First-principles data

At the transition-state theory on HSE06-D3(BJ)//r2SCAN+rVV10 level, the reaction O-H* + Ru(cymene)(chd) → O-Ru(cymene)(chd·H)* (Ru(cymene)(chd) = (1,3-cyclohexadiene)(p-cymene)ruthenium) on amorphous SiO2 with 4.1 OH per 100 Å² of surface (1.45 nm² slab cell, gas phase at 10 Pa) (remark: r2SCAN+rVV10 missed its lab check on sticking probabilities; a lower path may exist; one patch of a glass that a learned potential made; the product can fall back, so it assumes a further step that takes 1 s; the saddle may be that of another motion; the slab has a lower form) shows a log10(r_net / s⁻¹) per site at 150 °C, competing reactions neglected of -4.3, a log10(r_net / s⁻¹) per site at 250 °C, competing reactions neglected of -6.4, a log10(r_net / s⁻¹) per site at 350 °C, competing reactions neglected of -8.0 and a log10(r_net / s⁻¹) per site at 450 °C, competing reactions neglected of -9.1.